bare Si(100)-p(2x2) slab with buckled dimers compared with an amorphous Al2O3 slab terminated by 7.2 OH per nm², initial uptake of B2H6 with no inhibitor, precursor at 10 Pa
functional: transition-state theory on optB88-vdW//r²SCAN+rVV10 (no better than guessing on published processes)
remark: r2SCAN+rVV10 missed its lab check on sticking probabilities; first steps on ideal surfaces, not a film's selectivity; one patch of a glass that a learned potential made; the limits are for a further step that takes 1 s or no time; the slab has a lower form; this approach missed its lab check on selectivity; uptake on Al2O3 may be too high; uptake on bare Si may be too low
lower bound on log10 of the ratio of the uptake rate on bare Si to that on Al2O3 at 400 °C: -1.0
lower bound on log10 of the ratio of the uptake rate on bare Si to that on Al2O3 at 500 °C: -2.6
lower bound on log10 of the ratio of the uptake rate on bare Si to that on Al2O3 at 600 °C: -3.7
log₁₀ of the bare Si to Al2O3 uptake-rate ratio at 400 °C (upper limit): 3.2
log₁₀ of the bare Si to Al2O3 uptake-rate ratio at 500 °C (upper limit): 2.7
log₁₀ of the bare Si to Al2O3 uptake-rate ratio at 600 °C (upper limit): 2.4